{"formula": "intermetallic Co2NiCuAl4", "sg": "Pmm2", "xc": "SG4", "density of states within about 0.4 eV of the Fermi level [states/eV per atom]": 0.426}
{"formula": "yttrium molybdenum nitride (YMoN3)", "sg": "Ama2", "case": "(100) facet, 3.7 Å film", "xc": "HSE06 hybrid DFT", "electron affinity [eV]": 2.6}
{"formula": "intermetallic MgPd4Sn2", "sg": "R-3m", "xc": "HSE06 hybrid DFT", "density of states within about 0.2 eV of the Fermi level [states/eV per atom]": 0.372}
{"formula": "cesium sodium fluoride (CsNa2F3)", "sg": "Immm", "case": "S_F center (6-fold site), 1 in 15", "xc": "DFT (PBEsol)", "lattice constant a [Å]": 3.976, "lattice constant b [Å]": 4.584, "lattice constant c [Å]": 11.99, "mean distance from the doped site to its 2 nearest neighbours [Å]": 2.659, "change in volume per atom [%]": 5.358}
{"formula": "CoNi3Cu4", "sg": "P-4m2", "xc": "r2SCAN meta-GGA", "density of states within about 0.4 eV of the Fermi level [states/eV per atom]": 0.809, "spin polarisation near the Fermi level [%]": -57.74, "largest spin moment on one atom [μB]": 1.958}
{"formula": "magnesium iron phosphide (Mg2Fe3P)", "sg": "R-3m", "case": "neutral Mg_Fe center, 24-atom cell, from the pure elements", "xc": "HSE06 hybrid DFT", "remark": "not the ground state; doubtful: it includes the strain energy of another functional's geometry", "defect formation energy [eV]": 0.4}
{"formula": "V9Te2Se6", "sg": "P1", "xc": "HSE06 hybrid DFT", "calculated band gap [eV]": 0.0}
{"formula": "In7P6As", "sg": "R3m", "case": "Ge_In center (site 2 of 7), 1 in 21", "xc": "r2SCAN+rVV10", "calculated widest gap near the Fermi level [eV]": 0.310, "calculated gap between filled and empty levels [eV]": 0.000}